PET-OMAD-S (machine-learned potential) run on SiSn (P6_3mc), -2% (0001) biaxial strain finished: lowest Γ-point phonon frequency excluding acoustic modes (imaginary reported as negative) = 24.53 cm-1
r2SCAN run on Hf3ZrS8 (C2/m) finished: lowest Γ-point phonon frequency excluding acoustic modes (imaginary reported as negative) = 55.19 cm-1, mean phonon thermal conductivity κph at a temperature of 300 K = 3.643 W/m-K, directionally averaged lattice thermal conductivity at 300 K without isotope scattering = 3.657 W/m-K